Computed values

Within hybrid DFT (HSE06), an Al atom (bonded to 3 N at 1.85 to 1.88 Å; 2.0 Å from the defect's centre; 3.4 Å into the Al0.25Ga0.75N from the interface at the Ga face (0001) of Al0.25Ga0.75N) at an N vacancy (charge +1; 4.0 Å into the Al0.25Ga0.75N from the interface at the Ga face (0001) of Al0.25Ga0.75N) in a stack of Al2O3 layer on the (0001) surface of Al0.25Ga0.75N (remark: one small model of the interface; the glass has partly ordered) is found to have an Al IAO charge (ground state) of 0.95 e.

An Al atom (bonded to 2 F at 1.78 to 1.92 Å and 3 O at 1.78 to 1.83 Å; bonded to the added F; 0.6 Å into the amorphous Al2O3 from the interface) at an O vacancy with added 2 F (charge 0; 0.9 Å into the amorphous Al2O3 from the interface) in a stack of amorphous Al2O3 film on a β-Ga2O3(-201) substrate was studied in hybrid DFT (HSE06) (remark: one small model of the interface; the glass has partly ordered), where its Al IAO charge (ground state) equals 1.38 e.

Within hybrid DFT (HSE06), an Al atom (bonded to 5 O at 1.80 to 2.00 Å; bonded to the added O; 3.5 Å into the amorphous Al2O3 from the interface) at interstitial O (charge -2; 1.8 Å into the amorphous Al2O3 from the interface) in a stack of non-crystalline Al2O3 layer over a non-crystalline InGaZnO4 underlayer (remark: one small model of the interface; includes a wider rearrangement of the stack; atoms move off their sites) is found to have an Al IAO charge (ground state) of 1.30 e.

Within hybrid DFT (HSE06), an Al atom (bonded to 3 O at 1.86 to 1.89 Å and 1 Zr at 3.15 Å; 1.7 Å from the defect's centre; 1.6 Å into the amorphous Al2O3 from the interface) at an O vacancy (charge 0; 0.1 Å into the amorphous Al2O3 from the interface) in a stack of non-crystalline ZrO2 layer over a non-crystalline Al2O3 underlayer (remark: one small model of the interface) is found to have an Al IAO charge (ground state) of 0.70 e.